{"formula": "hexagonal YSeF", "sg": "P63mc", "xc": "r2SCAN", "static dielectric constant": 12.0}